{"compound": "ferroelectric orthorhombic HfO₂", "system": "Zr_{Hf}–Si_{Hf}, charge +1, spin 1/2, about C1 symmetry, nucleus: O with 1 Si at 1.78 Å, 1 Hf at 2.48 Å and 1 Zr at 2.71 Å, with the most spin", "method": "DD-PBE0 on HSE06 geometries", "remark": "the electron may be partly the host's own", "isotropic hyperfine interaction with the oxygen-17 nucleus [MHz]": -47.2, "¹⁷O anisotropic HFCC A_aniso (A∥ = A_iso + 2A_aniso) [MHz]": -109, "quadrupolar coupling constant χ of oxygen-17 [MHz]": -10.5, "net spin within the atom's Voronoi cell [electrons]": 0.698}